Calculated properties

Crystal; Space group; Method; Result
YCu₃S₃; P-31m; r2SCAN; "zz component of the Y electric-field-gradient tensor in its principal axis system 0.20 ×10²¹ V/m²; asymmetry parameter of the electric field gradient at Y 0.00; zz component of the Cu electric-field-gradient tensor in its principal axis system 1.42 ×10²¹ V/m²; asymmetry parameter of the electric field gradient at Cu 0.67; Cu NQCC (absolute value) 7.54 MHz; highest-frequency Cu NQR line 4.04 MHz"
BaRhSnGe; P4/nmm; r2SCAN; N(E_F) 0.38 per eV per atom